monoclinic Hf3S6Se2Sn (C2/m)
functional: PBE+D3(BJ)
formation energy: -1.3 eV/atom